Computed values

According to PBE0-D3(BJ)/SMD//B3LYP-D4, silicon–bromine bond cleavage by H$_{3}$PO$_{4}$ in aqueous media on a halogen-etched silicon surface modeled as a Si(SiH$_{3}$)$_{3}$–Br cluster (3 additional explicit water molecules, 1 M etchant, associative mechanism) (remark: this method missed its lab check; the change with temperature is unreliable) has a base-10 logarithm of the per-bond Eyring rate in s⁻¹ at 80 °C and an etchant concentration of 1 mol L⁻¹ of 6.8 and a base-10 logarithm of the per-bond Eyring rate in s⁻¹ at 160 °C and an etchant concentration of 1 mol L⁻¹ of 6.1.
According to r2SCAN ΔSCF on r2SCAN+rVV10 geometries, a C atom (in C2H5; bonded to 3 H and C) of reacted AlEt3 (split into C4H10AlF (with F from the slab, on F) and C2H5 (on Si)) on Si(100)-(2×1), with one F on each dimer atom (coverage 0.85 per nm²) (remark: its lab check passed, but had no case like this; other products may be lower) has a C 1s core-level binding energy (CLBE, from the surface's pre-adsorption vacuum level, aligned to one measured peak) of 290.35 eV.
At the r2SCAN level, the $\mathrm{Li_{Al}}$ defect in InAl$_{3}$P$_{4}$ [No. 215] (ordered alloy) (remark: the spin is unsure) shows a number of singly occupied orbitals in the +4 charge state of 0.0, a number of singly occupied orbitals in the 0 charge state of 2, a number of singly occupied orbitals in the -1 charge state of 1, a number of singly occupied orbitals in the -2 charge state of 0.0 and a Li local moment for q = 0 (PAW sphere) of 0.03 Bohr magnetons.
At the r2SCAN+rVV10 level, the reaction In (second layer) + Si (top layer) → In (top layer) + Si (second layer) (direct exchange between the top two layers; the two bonded atoms swap places directly, with no adatom or vacancy to help) on clean Si(001)-2×1, strained by +3.0% in its plane (2.51 nm² cell) (remark: not checked against measurements; a bare dimer is flat rather than buckled in some state; on this stretched face a flat dimer may be lower) shows a reaction energy (negative = exothermic) of -0.73 eV.
At the HSE06//r2SCAN+rVV10 level, the reaction HF(g) → HF(surface, split or whole) on bare SrO-terminated tetragonal SrTiO$_{3}$(001) after adsorption of 2.5 HF per nm² (cell area 1.21 nm²) (remark: not checked against measurements) shows a mean differential reaction energy over the range from zero to this coverage of -2.07 eV and an average reaction energy from 0.8 per nm² to this coverage of -2.02 eV.
According to r2SCAN+rVV10//rev-vdW-DF2, the reaction MoHCp(CO)3* + O* → MoH(CO)3* + cyclo[CH(O)CHCHCHCH]* on Mo(110) precovered with 11.4 O per nm² (A = 1.75 nm²) (remark: the same calculation in rev-vdW-DF2 missed its lab check on clean surfaces' barriers; a bond is so stretched that an adsorbate may be little more than its pieces; it may split as it lands; the layer rearranges into a lower form than its reference; the layer has a lower arrangement that the search missed; the barrier may be far too high, as the path may not begin at the reactant's lowest pose; only an estimate, as no saddle converged) has an E$_{a}$ relative to separately adsorbed reactants of 3.90 eV.
According to PW6B95-D3(BJ)//ωB97X-D3(BJ), the prereaction complex for gas-phase formation of RuH$_{3}$(NH$_{2}$)(PF$_{3}$)$_{3}$ from RuH$_{2}$(PF$_{3}$)$_{3}$ and NH$_{3}$ by oxidative addition (OA) (singlet state) (remark: not checked against measurements) has an enthalpy change from the free reactants at 298 K of -125.0 kJ mol⁻¹.
According to ωB97X-D3(BJ), the product complex of the gas-phase ligand exchange WH3(O)Cl + AlH3 → WH4(O) + AlH2Cl (singlet) has a MBO of the extra O–Al bond between the two reactants of 0.74 and a total Hirshfeld charge of the reactant 1 fragment of -0.20 e.
At the PBEsol on HSE06 geometries level, the $\mathrm{C_{i}}$ defect in Ge-I (at the measured lattice, charge +1, spin 1/2, about C2v symmetry, nucleus: Ge with 1 C at 1.95 Å and 3 Ge at 2.43 to 2.55 Å, 1.95 Å from the atom with the most spin, mean of 2 alike) shows a site spin magnetisation (Voronoi-cell integration) of 0.007 electrons.
At the PBEsol on HSE06 geometries level, the $\mathrm{Rh_{Hf}}$ defect in monoclinic HfO$_{2}$ (charge -2, spin 1/2, about C1 symmetry, nucleus: O with 3 Hf at 2.07 to 2.12 Å, 2.81 Å from the atom with the most spin) shows a ¹⁷O Fermi contact term of -4.22 MHz, an A$_{dip}$(¹⁷O) (A∥ = A$_{iso}$ + 2A_dip) of -1.19 MHz, an eQV_zz/h at the ¹⁷O nucleus of 1.98 MHz and a site spin magnetisation (Voronoi-cell integration) of 0.007 electrons.
According to r2SCAN, the Ga_As defect near the Al$_{2}$O$_{3}$/In$_{0.5}$Ga$_{0.5}$As(001) interface with cation termination (site 2.6 Å inside In$_{0.5}$Ga$_{0.5}$As from interface 1, where the upper (001) face of In$_{0.5}$Ga$_{0.5}$As, terminated by cations, meets Al$_{2}$O$_{3}$, with 2 Ga and 2 In nearest neighbours) (remark: one site in one model; one charge is only metastable; includes a wider rearrangement of the stack; not converged with the cell's size; the same calculation in HSE06 missed its lab check) has an E(0/-1) − E$_{V}$, with E$_{V}$ of In$_{0.5}$Ga$_{0.5}$As of 0.85 eV and an E(0/-2) − E$_{V}$, with E$_{V}$ of In$_{0.5}$Ga$_{0.5}$As of 0.79 eV.
According to HSE06, the ($\mathrm{V_{Al}}$ + $\mathrm{H_{i}}$) complex in θ-Al$_{2}$O$_{3}$ [No. 12] (net charge +1, electron spin 3/2, host Al site with 4 bonds to O averaging 1.77 Å, symmetry close to Cs) has a N↑ − N↓ summed over all Al atoms of -0.06 electrons, a N↑ − N↓ summed over all H atoms of 0.00 electrons and a N↑ − N↓ summed over all O atoms of 3.06 electrons.